Calculated properties

At the PBEsol on r²SCAN+rVV10 geometries level, a vacuum-separated HfO2 (011) slab containing 8 cation planes and constructed from the non-centrosymmetric orthorhombic structure (space group Pca2_1) (polar axis: c, adsorbed HCl: 1 per face, cell area: 37 Å²) (remark: not checked against measurements; it may have no barrier to the lower form; sensitive to the arrangement of H; only metastable) shows a vacuum level difference between the polar faces (positive minus negative) of -2.11 eV.
At the r²SCAN on r²SCAN+rVV10 geometries level, a vacuum-separated Hf0.5Zr0.5O2 (001) slab containing 6 cation planes and constructed from the non-centrosymmetric orthorhombic structure (space group Pca2_1) (c as the polar axis, Hf layers alternating with Zr layers, 26 Å² surface cell with 1 H2O added to each side and 1 H⁺ removed from the positive side and placed on the negative side) (remark: not checked against measurements; sensitive to the arrangement of H) shows a vacuum level difference between the polar faces (positive minus negative) of 1.07 eV.
At the LDA on r²SCAN+rVV10 geometries level, a vacuum-separated ZrO2 (011) slab containing 8 cation planes and constructed from the non-centrosymmetric orthorhombic structure (space group Pca2_1) (polar axis: c, adsorbed HF: 3 per face, cell area: 38 Å²) (remark: not checked against measurements; sensitive to the arrangement of H) shows a vacuum level difference between the polar faces (positive minus negative) of -1.17 eV.